Calculations on randomly distributed Si_Ta substitutional defects in tantalum nitride (Fm-3m, #225) (24% of Ta sites, equivalent to 12.0 per 100 total lattice sites) with DFT (PBEsol) (remark: the perfect host distorts too; many defects may have changed form on relaxing) yield a typical dNN(Si–Si) of 2.80 angstrom, a typical nearest-neighbor distance from Si to Ta of 2.94 angstrom, a typical nearest-neighbor distance from Si to N of 1.78 angstrom, a typical dNN(Ta–Ta) of 2.85 angstrom, a typical nearest-neighbor distance from Ta to N of 2.15 angstrom and a typical dNN(N–N) of 2.62 angstrom.